DFT results

[DD-RSH-CAM] zinc-blende AlP [No. 216], tungsten in an interstitial position (Wᵢ): nearest-neighbour W–Al distance, charge state +3 = 2.63 Å, nearest-neighbour W–Al distance, charge state +2 = 2.53 Å, nearest-neighbour W–Al distance, charge state 0 = 2.50 Å